DFT results

1. monoclinic hafnium oxide in P2_1/c, Mo substituting for Hf (Mo_Hf), chemical potentials referenced to the elemental phases: HSE06 (remark: a hybrid suits this metal reservoir poorly; not checked against measurements) formation energy (charge -4, Fermi level at VBM) 26.79 eV
2. ordered Ga0.5Al0.5Sb in P-4m2, Fe interstitial defect (Fe_i), ordered alloy, at the chemical-potential limit that minimizes the defect formation energy, μ_Fe = -0.1 eV referenced to the element: r2SCAN+rVV10 with HSE06 band edges (remark: a lower state may be missing; the defect may not keep this charge in a larger cell; not checked against measurements) formation energy (charge +3, Fermi level at VBM) 2.39 eV, formation energy (charge -1, Fermi level at VBM) 3.92 eV
3. ceria (CeO2) in Fm-3m, Cu on Ce's site, in the growth that favours it most, with chemical potentials relative to the elements of -0.47 eV for Cu and -8.97 eV for Ce: r2SCAN with HSE06 band edges (remark: a lower state may be missing; not checked against measurements) formation energy (charge -2, Fermi level at VBM) 6.69 eV, formation energy (charge -3, Fermi level at VBM) 9.69 eV
4. ordered Sc0.125Al0.875N in Cm, Ca substituting for Al (Ca_Al), ordered alloy, Wyckoff position 2a, neighbors: 4 N, mean distance 1.91 Å, optimal growth conditions for incorporation on this site, element-referenced chemical potentials Ca: -1.15 eV, Al: -2.23 eV: r2SCAN with HSE06 band edges (remark: the host itself is unstable; the chemical potentials are unsure; not converged with the cell's size; not checked against measurements) formation energy (charge -1, Fermi level at VBM) 4.00 eV, formation energy (EF = Eg/2) 1.33 eV
5. rhombohedral antimony telluride, Br substituting for Te (Br_Te), site 3a, first shell 6 × Sb at 3.17 Å on average, in the dopant's best-case growth limit, with Br at -1.08 eV and Te at -0.22 eV versus their elemental reference phases: r2SCAN+rVV10 with HSE06 band edges (remark: an unsure finite-size correction; not checked against measurements) formation energy (charge +1, Fermi level at VBM) 0.27 eV, formation energy (charge -1, Fermi level at VBM) 1.41 eV, formation energy (EF = Eg/2) 0.48 eV
6. ordered Ga0.75Al0.25P in P-43m, Er substituting for Ga (Er_Ga), ordered alloy, under the most favorable growth conditions for the defect, Δμ_Er = -2.61 eV and Δμ_Ga = 0 eV relative to the elemental phases: r2SCAN with HSE06 band edges (remark: the guest's 4f shell is frozen; not checked against measurements) formation energy (charge 0, Fermi level at VBM) 2.33 eV, formation energy (EF = Eg/2) 2.33 eV
7. ordered AlSb0.75As0.25 in P-43m, Br substituting for Sb (Br_Sb), ordered alloy, under the most favorable growth conditions for the defect, Δμ_Br = -1.66 eV and Δμ_Sb = -0.48 eV relative to the elemental phases: r2SCAN+rVV10 with HSE06 band edges (remark: the defect may not keep this charge in a larger cell; not checked against measurements) formation energy (charge -1, Fermi level at VBM) 4.28 eV
8. ordered Ga0.875Al0.125As in F-43m, Sb substituting for As (Sb_As), ordered-alloy host, Wyckoff position 16e, coordinated by 4 Ga atoms (mean bond length 2.46 Å), growth limit most favourable to the defect, Δμ(Sb) = 0 eV, Δμ(As) = -0.43 eV vs. the elemental phases: r2SCAN with HSE06 band edges (remark: not checked against measurements) formation energy (charge 0, Fermi level at VBM) 0.24 eV, formation energy (EF = Eg/2) 0.24 eV
9. BiSbTe3 in P2/m, Li on Bi's site, an ordered alloy, in the growth that favours it most, with chemical potentials relative to the elements of -1.77 eV for Li and -0.67 eV for Bi: r2SCAN+rVV10 with HSE06 band edges + a hydrogenic model with r2SCAN's band mass (remark: an unsure finite-size correction; not checked against measurements) formation energy (charge 0, Fermi level at VBM) 0.56 eV, formation energy (charge -1, Fermi level at VBM) 0.56 eV
10. zinc-blende InSb in F-43m, Br on Sb's site, in the growth that favours it most, with chemical potentials relative to the elements of -1.27 eV for Br and -0.2 eV for Sb: r2SCAN+rVV10 with HSE06 band edges (remark: an unsure finite-size correction; not checked against measurements) formation energy (charge +2, Fermi level at VBM) 0.51 eV, formation energy (EF = Eg/2) 0.87 eV
11. ordered ZnSe0.25S0.75 in P-43m, Sn substituting for Zn (Sn_Zn), ordered alloy, under the most favorable growth conditions for the defect, Δμ_Sn = 0 eV and Δμ_Zn = -0.79 eV relative to the elemental phases: r2SCAN with HSE06 band edges (remark: not checked against measurements) formation energy (charge +2, Fermi level at VBM) -1.23 eV, formation energy (charge +1, Fermi level at VBM) 0.11 eV, formation energy (charge 0, Fermi level at VBM) 1.65 eV, formation energy (charge -1, Fermi level at VBM) 5.01 eV, formation energy (charge -2, Fermi level at VBM) 8.46 eV, formation energy (EF = Eg/2) 1.62 eV
12. ordered GeSe0.75S0.25 in P-1, Be substituting for Ge (Be_Ge), ordered alloy, 2i site, 1 S + 2 Se nearest neighbours at a mean 2.53 Å, under the growth conditions most favourable to the defect, Δμ_Be = -1.87 eV, Δμ_Ge = 0 eV: r2SCAN+rVV10 with HSE06 band edges (remark: a lower state may be missing; not checked against measurements) formation energy (charge 0, Fermi level at VBM) 1.21 eV, formation energy (charge -2, Fermi level at VBM) 4.15 eV, formation energy (EF = Eg/2) 1.21 eV
13. ordered In0.75Al0.25As in P-43m, Au interstitial defect (Au_i), ordered alloy, at the chemical-potential limit that minimizes the defect formation energy, μ_Au = 0 eV referenced to the element: r2SCAN+rVV10 with HSE06 band edges (remark: a lower state may be missing; not checked against measurements) formation energy (charge +2, Fermi level at VBM) 1.41 eV, formation energy (charge +1, Fermi level at VBM) 1.01 eV, formation energy (charge -1, Fermi level at VBM) 3.49 eV, formation energy (EF = Eg/2) 1.53 eV
14. rock-salt PbSe in Fm-3m, F on Se's site, in the growth that favours it most, with chemical potentials relative to the elements of -3.89 eV for F and -1.33 eV for Se: r2SCAN+rVV10 with HSE06 band edges (remark: not checked against measurements) formation energy (charge +1, Fermi level at VBM) 0.32 eV, formation energy (EF = Eg/2) 0.68 eV
15. tetragonal zirconia, In substituting for Zr (In_Zr), chemical potentials referenced to the elemental phases: HSE06 (remark: a hybrid suits this metal reservoir poorly; not checked against measurements) formation energy (charge +1, Fermi level at VBM) 6.21 eV
16. cubic boron phosphide, Mn substituting for B (Mn_B), under the most favourable growth conditions for the dopant, Δμ_Mn = -0.71 eV and Δμ_B = -0.46 eV relative to the elemental phases: r2SCAN with HSE06 band edges (remark: not checked against measurements) formation energy (charge +1, Fermi level at VBM) 2.95 eV, formation energy (charge 0, Fermi level at VBM) 3.28 eV, formation energy (charge -1, Fermi level at VBM) 5.16 eV, formation energy (EF = Eg/2) 3.28 eV
17. cristobalite-like germanium diselenide in I-42d, B interstitial defect (B_i), optimal growth conditions for doping, B at -0.11 eV on a chemical-potential scale where the pure element is 0: r2SCAN+rVV10 with HSE06 band edges (remark: a lower state may be missing; not checked against measurements) formation energy (charge -2, Fermi level at VBM) 5.66 eV, formation energy (charge -3, Fermi level at VBM) 7.22 eV
18. 3R-molybdenum disulfide, C interstitial defect (C_i), optimal growth conditions for doping, C at 0 eV on a chemical-potential scale where the pure element is 0: r2SCAN+rVV10 with HSE06 band edges (remark: a lower state may be missing; not checked against measurements) formation energy (charge -1, Fermi level at VBM) 4.46 eV, formation energy (charge -2, Fermi level at VBM) 5.52 eV
19. ferroelectric LiNbO3 in R3c, Ir on Li's site, in the growth that favours it most, with chemical potentials relative to the elements of 0 eV for Ir and -3.08 eV for Li: r2SCAN with HSE06 band edges (remark: not checked against measurements) formation energy (charge +4, Fermi level at VBM) -8.87 eV, formation energy (charge +3, Fermi level at VBM) -6.99 eV, formation energy (charge +2, Fermi level at VBM) -4.76 eV, formation energy (charge 0, Fermi level at VBM) 3.42 eV, formation energy (charge -2, Fermi level at VBM) 11.25 eV, formation energy (EF = Eg/2) 0.27 eV
20. ordered Hf0.5Zr0.5O2 in Cmmm, Mn interstitial defect (Mn_i), optimal growth conditions for doping, Mn at 0 eV on a chemical-potential scale where the pure element is 0: r2SCAN with HSE06 band edges (remark: a lower state may be missing; not checked against measurements) formation energy (charge +3, Fermi level at VBM) -7.93 eV, formation energy (charge +2, Fermi level at VBM) -5.09 eV, formation energy (charge +1, Fermi level at VBM) -1.30 eV, formation energy (charge 0, Fermi level at VBM) 3.40 eV, formation energy (charge -1, Fermi level at VBM) 8.13 eV, formation energy (charge -2, Fermi level at VBM) 13.01 eV
21. tungsten trioxide (WO3) in P2_1/c, Gd substituting for W (Gd_W), under the most favourable growth conditions for the dopant, Δμ_Gd = -8.69 eV and Δμ_W = -5.96 eV relative to the elemental phases: r2SCAN with HSE06 band edges (remark: the guest's 4f shell is frozen; not checked against measurements) formation energy (charge -1, Fermi level at VBM) 7.02 eV
22. Al7 B1 N8 in Cm, Co interstitial defect (Co_i), ordered compound, μi set to the pure elements: HSE06 (remark: a lower state may be missing; a hybrid suits this metal reservoir poorly; not checked against measurements) formation energy (charge -1, Fermi level at VBM) 6.91 eV
23. fluorite calcium fluoride, Pd interstitial defect (Pd_i), chemical potentials referenced to the elemental phases: HSE06 (remark: a lower state may be missing; a hybrid suits this metal reservoir poorly; not checked against measurements) formation energy (charge -2, Fermi level at VBM) 20.31 eV
24. ordered Ga0.125Al0.875N in Cm, Ag interstitial defect (Ag_i), ordered alloy, at the chemical-potential limit that minimizes the defect formation energy, μ_Ag = 0 eV referenced to the element: r2SCAN with HSE06 band edges (remark: a lower state may be missing; not checked against measurements) formation energy (charge +1, Fermi level at VBM) 5.03 eV, formation energy (charge -1, Fermi level at VBM) 13.86 eV, formation energy (charge -2, Fermi level at VBM) 19.53 eV, formation energy (charge -3, Fermi level at VBM) 25.12 eV, formation energy (EF = Eg/2) 7.65 eV
25. GaAl3P4 in P-43m, interstitial B, an ordered alloy, in the growth that favours it most, with chemical potentials relative to the elements of -0.2 eV for B: r2SCAN with HSE06 band edges (remark: a lower state may be missing; an unsure finite-size correction; not checked against measurements) formation energy (charge +3, Fermi level at VBM) 1.95 eV
26. ordered Mg0.75Cd0.25Te in P-43m, As interstitial defect (As_i), ordered alloy, at the chemical-potential limit that minimizes the defect formation energy, μ_As = 0 eV referenced to the element: r2SCAN+rVV10 with HSE06 band edges (remark: a lower state may be missing; the guest may have taken a host atom's site; an unsure finite-size correction; not checked against measurements) formation energy (charge +3, Fermi level at VBM) 0.22 eV